DFT results

* GaAl2P3 in Immm, on the lattice of GaAl2As3: PET-OMAD-S (machine-learned potential) (remark: without LO-TO splitting) top optical phonon 213 cm-1
* Sc3GeTe2 in P-3m1, on the lattice of Y3GeTe2: WC density of states within about 0.2 eV of the Fermi level 0.565 states/eV per atom